Calculated properties

## MgNi2Cu3 (R-3m)
DFT (PBEsol) results
ΔEf: -0.02 eV atom⁻¹

## CuSn₂ (Pnma, orthorhombic)
DFT (PBEsol) results
average DOS within approximately ±0.4 eV of the Fermi level: 0.403 states/eV per atom

## 6H-BaFeO3 (P63/mmc), Re substituting for Fe (site 1 of 2), 1 in 6
DFT-LDA results
remark: doubtful: it includes the strain energy of another functional's geometry
substitution energy E_sub: -0.59 eV

## YZrGe, (100) film, about 8 Å thick (on the ordered crystal's own axes), with La for the outermost Y
r2SCAN meta-GGA results
average DOS within approximately ±0.2 eV of the Fermi level: 0.937 states/eV per atom

## CdHgSe₄Zn₂ (Pm, monoclinic)
DFT (PBEsol) results
volume: 25.4 Å³ per atom

## IrOTi₃ (I4/mcm, tetragonal), neutral oxygen-site vacancy (V_{O}), pure-element reservoirs, 30-atom supercell
optPBE-vdW results
remark: doubtful: it includes the strain energy of another functional's geometry
E_f: 5.89 eV

## CSb₂Ta₂ (R-3m, rhombohedral), sheet, 2L
optB88-vdW results
remark: doubtful
vacuum work function: 4.53 eV

## CGe₂La₂Ru₂ (C2/m, monoclinic), yttrium at the lanthanum position (Y_{La}), 1 in every 8 substituted
optPBE-vdW results
remark: doubtful: it includes the strain energy of another functional's geometry
substitution energy E_sub: 0.09 eV

## O₉Sr₃TaTi₂ (P-3m1, trigonal), neutral strontium-site vacancy (V_{Sr}) (site 1 of 2), pure-element reservoirs, 30-atom supercell
r2SCAN meta-GGA results
E_f: 3.84 eV

## (110)-oriented CuGaOS surface (P2₁/c, monoclinic), 8.9 Å thin film
r²SCAN+rVV10 results
IP: 5.58 eV

## ordered PdTe₁.₂₅S₀.₇₅ (P3m1, trigonal), neutral tellurium-site vacancy (V_{Te}) (site 2 of 5), pure-element reservoirs, 36-atom supercell
SCAN+rVV10 results
remark: doubtful: it includes the strain energy of another functional's geometry
E_f: 1.02 eV

## (100)-oriented AsPRh surface (P2₁, monoclinic), 16.2 Å thin film
rSCAN results
remark: doubtful
calculated Eg (direct): 0.288 eV

## (10-10)-oriented Br₃CsMn surface (P6₃/mmc, hexagonal), 19.6 Å thin film
HSE06 hybrid DFT results
remark: not the ground state
net magnetic moment μ: 1.00 μ_B/atom

## Bi₂OS₂ (P4/nmm, tetragonal), phosphorus at the sulfur position (P_{S}) (1-fold site), doped with 25% phosphorus
DD-RSH-CAM results
remark: doubtful: the moment doesn't fit the electron count, so bands are partly filled on this k-mesh
calculated energy gap between occupied and unoccupied states: 0.000 eV
net spin magnetic moment per cell: 0.750 Bohr magnetons
highest spin moment of any atom: 0.284 Bohr magnetons

## HgO (C2/c, monoclinic)
r²SCANh results
calculated largest eigenvalue gap in the neighborhood of the Fermi level: 2.330 eV
calculated energy gap between occupied and unoccupied states: 2.330 eV
lab value: HgO (Pnma): band gap = 2.15 eV (300 K)

## Ti2SiGe3 (C222), neutral Ge vacancy (10-fold site), 36-atom cell, from the pure elements
DFT (PBEsol) results
E_f: 1.92 eV

## In6AlGa3P10 (C2)
DFT (PBEsol) results
remark: doubtful: it relaxed to a cell whose proportions differ from the given one's by over 8%
electron effective mass: 0.08 m0

## SrCoSi (P4/nmm), (100) surface, 9.7 Å film
r2SCAN meta-GGA results
vacuum work function: 3.10 eV

## IrNb₄Pd₃Si₄ (Pm, monoclinic), neutral carbon interstitial (Cᵢ), simulation box of 24 atoms
HSE12s results
average DOS within approximately ±0.4 eV of the Fermi level: 0.388 states/eV per atom

## Mo2Rh3Co3 (P-6m2), neutral Mo vacancy (site 2 of 2), 24-atom cell
SOGGA results
average DOS within approximately ±0.4 eV of the Fermi level: 1.020 states/eV per atom
degree of spin polarisation around EF: -28.54 %
net spin magnetic moment per cell: 10.09 Bohr magnetons
highest spin moment of any atom: 1.321 Bohr magnetons

## Na₂P₂Th (P-3m1, trigonal)
r2SCAN meta-GGA results
volume: 24.6 Å³ per atom

## Au2AgSn (P4/mmm), neutral Au vacancy, 32-atom cell
BLYP results
average DOS within approximately ±0.4 eV of the Fermi level: 0.317 states/eV per atom

## (010)-oriented PtSeTe surface (C2/m, monoclinic), 9.9 Å thin film
r2SCAN meta-GGA results
average DOS within approximately ±0.2 eV of the Fermi level: 0.435 states/eV per atom

## V4Mo3 (R-3m), neutral V vacancy (site 1 of 2), 28-atom cell, V-rich
r2SCAN meta-GGA results
E_f: 3.45 eV

## AlNb₂PtW₄ (Pm, monoclinic)
r²SCAN+rVV10 results
calculated band gap Eg: 0.00 eV

## Pd₉TiY₂ (P4/mmm, tetragonal), neutral yttrium interstitial (Yᵢ), simulation box of 24 atoms
optB86b-vdW results
remark: doubtful: the cell's symmetry or starting geometry may have kept it from a lower structure
average DOS within approximately ±0.4 eV of the Fermi level: 0.347 states/eV per atom

## LaRuSn3 (I4mm)
DFT (PBEsol) results
calculated band gap Eg: 0.00 eV
lab value: LaRuSn3 (Pr3Rh4Sn13 type, Pm-3n): band gap = 0 eV (a metal, no gap)

## CoK₅O₂Se (P4/mmm, tetragonal), neutral oxygen-site vacancy (V_{O}), pure-element reservoirs, 36-atom supercell
HSE06 hybrid DFT results
remark: doubtful: it includes the strain energy of another functional's geometry
E_f: 5.89 eV

## NbNi4Al5 (P4/mmm), (101) surface, 8.4 Å film
r2SCAN meta-GGA results
vacuum work function: 4.37 eV

## (110)-oriented MgZn₂Zr surface (Fm-3m, cubic), 11.5 Å thin film
r2SCAN meta-GGA results
average DOS within approximately ±0.2 eV of the Fermi level: 0.497 states/eV per atom

## NaN3 (R-3m)
LAK results
calculated Eg (direct): 4.819 eV

## fcc Pd, tantalum on a lattice site (Ta_{Pd}), doped with 1.85% tantalum
DFT (PBEsol) results
average DOS within approximately ±0.4 eV of the Fermi level: 1.612 states/eV per atom